{"compound": "trigonal ordered Ta1.5Nb0.5MoC3", "space_group": "P3m1", "method": "PBEsol", "remark": "without LO-TO splitting", "highest zone-center phonon [cm⁻¹]": 692}
{"compound": "orthorhombic copper metasilicate", "space_group": "Pmma", "system": "-1% (001) biaxial strain", "method": "HSE06+D3(BJ)", "remark": "not the ground state", "lowest optical phonon at the zone centre (negative if imaginary) [cm⁻¹]": 49.97}